rev-vdW-DF2//r2SCAN+rVV10 predicts that the reaction OH(surface) + HCl(g) → Cl(surface) + H2O(g) on α-cristobalite SiO2(101) with 4.9 single silanols per nm², after replacing 3.7 OH per nm² by Cl (1.63 nm² cell) (remark: not checked against measurements) has a coverage-averaged reaction energy, 0 → this coverage of 0.17 eV and an average ΔE of reaction over the coverage range from 2.5 per nm² to the present coverage of 0.18 eV.
transition-state theory on optB88-vdW//r2SCAN+rVV10 gives the reaction Hf(NMe2)4 → C8H23HfN4* + H* (by C-H scission; Hf(NMe2)4 = tetrakis(dimethylamido)hafnium) at a full inhibitor layer of acetylacetone (enol) (bound by Hacac → C5H7O2* + H*; 2.6 per nm²) on clean C54-TiSi2(001) surface (A = 1.57 nm², P = 10 Pa) (remark: not checked against measurements; other bonds change too; the slab has a lower form; with estimated vibrations) a decadic logarithm of the reverse reaction rate constant, k in s⁻¹, at 250 °C of -2.0.
r2SCAN+rVV10 gives ZnO (wurtzite, [V_O] = 4.17% of O sites, uncompensated) (no applied stress or strain, modeled with a Zn48O46 cell) a V per cation of 22.93 Å³, a c-to-a ratio of 1.607 and a mean dimensionless internal parameter, u of 0.3830.
rev-vdW-DF2 gives the reaction Ni(tmeda)* → Ni(CH3N(CH2)CH2CH2N(CH3)CH3)* + H* on Ni/Si-terminated NiSi(111) (tmeda: tetramethylethylenediamine) (remark: this method missed its lab check) an activation barrier relative to the adsorbed reactant of 1.47 eV.
ωB97X-D3(BJ) gives the gas-phase silylation Rh(acac)3 + SiH4 → Rh(SiH3)(acac)2 + Hacac (Hacac: acetylacetone (enol), acac: acetylacetonate) an entropy of the singlet transition state relative to the separated reactants at 298 K and 1 bar of -132.3 J/(mol K) and a ZPE(TS) − ΣZPE(isolated reactants) for the singlet path of -1.1 kJ mol⁻¹.
r2SCAN on r2SCAN+rVV10 geometries gives a C atom (in CH3Ga; bonded to 3 H and Ga) of reacted GaMe3 (split into CH3Ga (on Ru) and 2 × CH3 (on Ru)) on Ru(0001) with a quarter monolayer of atomic oxygen adsorbed at hcp hollows in a (2×2) arrangement (areal coverage of 0.99 per square nanometer) (remark: other products may be lower) an atoms-in-molecules (AIM) charge on C in the ground state of -0.43 e, a net Bader charge of the core-ionized carbon atom, core-hole charge included of -1.21 e and an adsorbate Bader electron gain in the core-hole state (overstates charge transfer) of 0.81.
rev-vdW-DF2 predicts that Mg in place of one Mo atom 1.1 Å below the Si-terminated tetragonal MoSi2(112) surface (Mg relaxes off the site) (remark: this method missed its lab check on pure metals) has an E_f(Mg_Mo) with respect to solid Mg and Mo of 2.21 eV and a segregation energy ΔE_seg referenced to a like site 5.0 Å beneath the surface (negative values favour this site) of -0.62 eV.
r2SCAN on PBEsol geometries gives randomly distributed substitutional Al on Ta sites in cubic TaN (Fm-3m) (c = 12.0/100 per lattice site, or 24% relative to Ta sites only) (remark: the perfect host distorts too) an approximate Ta share of the projected DOS at the Fermi level of 84 %, an approximate N share of the projected DOS at the Fermi level of 15 % and an approximate Al share of the projected DOS at the Fermi level of 1 %.